Calculated properties

Q: What does GFN1-xTB (tight binding) give for SbAl$_{3}$As$_{4}$ (P3m1, No. 156) (remark: without LO-TO splitting)?
A: The top optical phonon is 362 cm⁻¹.

Task: estimate the MACE-MPA-0 (machine-learned potential) result for Au2ZnGeTe4 (I-42m) (remark: without LO-TO splitting).
Answer: top optical phonon 170 cm⁻¹

Q: What does GGA-PBEsol give for NiSiGe (F$\bar{4}$3m, No. 216) (remark: without LO-TO splitting)?
A: The top optical phonon is 274 cm⁻¹.

Task: estimate the r²SCAN result for KInSTe (Cc) (remark: without LO-TO splitting).
Answer: top optical phonon 334 cm⁻¹